DFT results

## Rh4PtAl5 [P4/mmm]
DFT-r2SCAN results
bulk modulus K: 214 GPa

## iridium(IV) iodide [C2/m]
r²SCAN+rVV10 results
hole effective mass at 16° from the c axis: 0.72 m_e
m* of holes at 16° from the normal to (100): 1.3 m_e
hole effective mass along the b axis: 1.3 m_e

## WBe4O7 [F-43m]
DFT-r2SCAN results
CBM effective mass: 1.40 m_e

## SrCaCuSi3 [Fmmm]
DFT-r2SCAN results
enthalpy of formation: -0.56 eV per atom